DFT results

Task: estimate the r²SCAN+rVV10 result for the reaction Si-H + HCl → Si-Cl + H2 of one molecule with one Si-H bond in a-SiCN:H (21 at.% H, Si$_{46}$N$_{32}$C$_{26}$H$_{28}$) (for one representative 1.5 Å bond, attacked Si with Si–H 1.50 Å and Si–C 1.82, 1.84 and 1.88 Å, leaving H bonded to 1 Si) (remark: not checked against measurements; the glass is a bond-switching model; other bonds change too; this glass's gap and easiest reactions may be those of defects).
Answer: energy of the pre-reaction complex relative to the gas-phase molecule and the bare glass 0.71 eV